DFT results

Formula & Symmetry & Theory & Remark & ΔE$_{mix}$ vs. C2 RbVOBr$_4$ and C2 RbVOCl$_4$ [meV/atom] \\
\hline
RbVOBrCl$_3$ & P1 & WC & doubtful: it includes the strain energy of another functional's geometry & 1.397 \\